amorphous HfF4, reaction HfBr2* + 2 F* → Hf vacancy + HfF2Br2(g) at a top Hf atom (originally bonded to 6 F), 1.39 nm² cell / ωB97M-V//r2SCAN+rVV10 (remark: not checked against measurements; one site of one small amorphous model) / desorption energy of the etch product: 3.01 eV
fluorine-passivated α-Al2O3(0001) with 15.3 fluorine atoms per nm², reaction Al(C2H5)* + 2 F* → Al vacancy + AlF2(C2H5)(g) at a top Al atom (originally bonded to 3 O and 3 F), cell area 1.37 nm² / ωB97M-V//r2SCAN+rVV10 (remark: not checked against measurements) / desorption energy of the etch product: 3.32 eV
β-ZrF4(-111), reaction Zr(NH3)* + 4 F* → Zr vacancy + ZrF4(NH3)(g) at a top Zr atom (originally bonded to 6 F), 1.80 nm² cell / HSE06-D3(BJ)//r2SCAN+rVV10 (remark: not checked against measurements; a state may be metastable) / desorption energy of the etch product: 2.59 eV
fluorinated β-Ga2O3(010), with 11.6 F per nm², reaction Ga(NH3)* + 3 F* → Ga vacancy + GaF3(NH3)(g) at a top Ga atom (originally bonded to 3 F and 2 O), 1.37 nm² cell / ωB97M-V//r2SCAN+rVV10 (remark: not checked against measurements; the surface is metastable, as it has a lower form) / desorption energy of the etch product: 5.36 eV
fluorinated (111) surface of cubic bixbyite In2O3, 3.4 F atoms/nm², reaction In(hfac)* + 2 F* → In vacancy + InF2(hfac)(g) at a top In atom (originally bonded to 3 O and 3 F), cell area 1.78 nm² / rev-vdW-DF2//r2SCAN+rVV10 (remark: not checked against measurements; a state may be metastable) / desorption energy of the etch product: 4.63 eV
AlF3/α-AlF3(01-12) with one AlF3 unit added, reaction Al(C2H5)* + 2 F* → AlF2(C2H5)(g) at the added Al atom (originally bonded to 5 F), cell area 1.92 nm² / HSE06-D3(BJ)//r2SCAN+rVV10 (remark: not checked against measurements) / desorption energy of the etch product: 3.13 eV
chlorinated monoclinic HfO2(-111) surface at a Cl coverage of 9.2 nm⁻², reaction Hf(hfac)4* → Hf vacancy + Hf(hfac)4(g) at a top Hf atom (originally bonded to 4 O and 3 Cl), cell area 1.31 nm² / HSE06-D3(BJ)//r2SCAN+rVV10 (remark: not checked against measurements; crowded by its periodic images; includes the strain of a crowded layer; may include a rearrangement of the surface) / desorption energy of the etch product: 1.45 eV
MgCl2 (10-14), reaction Mg(CO)* + 2 Cl* → Mg vacancy + MgCl2(CO)(g) at a top Mg atom (originally bonded to 5 Cl), cell area 1.56 nm² / HSE06-D3(BJ)//r2SCAN+rVV10 (remark: not checked against measurements) / desorption energy of the etch product: 3.44 eV
fluorine-passivated wurtzite ZnO(10-10) with 11.9 fluorine atoms per nm², reaction Zn(tfac)* + F* → Zn vacancy + ZnF(tfac)(g) (tfac = trifluoroacetylacetonate) at a top Zn atom (originally bonded to 4 F and 1 O), cell area 1.34 nm² / RPBE//r2SCAN+rVV10 (remark: not checked against measurements; the surface is metastable, as it has a lower form) / desorption energy of the etch product: 0.16 eV
amorphous-phase AlOF, reaction Al(CO)* + 3 F* → Al vacancy + AlF3(CO)(g) at a top Al atom (originally bonded to 4 F and 2 O), 1.39 nm² supercell with the surface rebuilt / ωB97M-V//r2SCAN+rVV10 (remark: not checked against measurements; a state may be metastable; one site of one small amorphous model) / desorption energy of the etch product: 4.75 eV
HfF4 (100), reaction Hf(CF3COO)3* + F* → Hf vacancy + HfF(CF3COO)3(g) at a top Hf atom (originally bonded to 6 F), cell area 1.52 nm² / rev-vdW-DF2//r2SCAN+rVV10 (remark: not checked against measurements) / desorption energy of the etch product: 3.99 eV
InF3 (01-12), reaction In(HCOO)2* + F* → In vacancy + InF(HCOO)2(g) at a top In atom (originally bonded to 6 F), cell area 1.17 nm² / HSE06-D3(BJ)//r2SCAN+rVV10 (remark: not checked against measurements; a state may be metastable) / desorption energy of the etch product: 4.57 eV
fluorinated monoclinic HfO2(-111) surface at a F coverage of 18.3 nm⁻², reaction Hf(acac)4* → Hf vacancy + Hf(acac)4(g) at a top Hf atom (originally bonded to already come out onto the surface, 6.3 Å from its site, and has 6 F), 1.31 nm² supercell with the surface rebuilt / ωB97M-V//r2SCAN+rVV10 (remark: not checked against measurements; a state may be metastable; crowded by its periodic images; the surface has many rebuilt forms, and lower ones may exist; the surface is metastable, as it has a lower form) / desorption energy of the etch product: 4.26 eV
MgF2 (110), reaction Mg(TMEDA)* + 2 F* → Mg vacancy + MgF2(TMEDA)(g) (TMEDA = tetramethylethylenediamine) at a top Mg atom (originally bonded to 5 F), cell area 1.58 nm² / rev-vdW-DF2//r2SCAN+rVV10 (remark: not checked against measurements) / desorption energy of the etch product: 5.24 eV
LaF3(0001), reaction La(OCH3)2* + F* → La vacancy + LaF(OCH3)2(g) at a top La atom (originally bonded to 9 F), 1.33 nm² cell / r2SCAN+rVV10 (remark: not checked against measurements) / desorption energy of the etch product: 6.52 eV